melt-quenched amorphous InGaZnO4 (quench rate 3 K/ps), nearest metal to an H on metal at an O vacancy holding two H (charge 0) by HSE06 ΔSCF on r²SCAN geometries (remark: not checked against measurements; a learned potential made the glass; some sites include a lasting rearrangement of the glass) → average Ga 2p chemical shift at 5 gallium sites from the mean gallium binding energy in the defect-free film -0.01 eV, Ga 2p BE shift vs. the defect-free film's Ga mean (lowest of 5 Ga sites) -0.19 eV, Ga 2p BE shift vs. the defect-free film's Ga mean (highest of 5 sites occupied by Ga) 0.22 eV, 1σ scatter in ΔEB(Ga 2p) over 5 sites where the atom is Ga 0.15 eV, average In 3d chemical shift at 5 indium sites from the mean indium binding energy in the defect-free film -0.01 eV, In 3d BE shift vs. the defect-free film's In mean (lowest of 5 In sites) -0.32 eV